r²SCAN gives Fe₆Zn (space group R3̄m) a modulus of rigidity of 64 GPa and a Young's modulus of 170 GPa.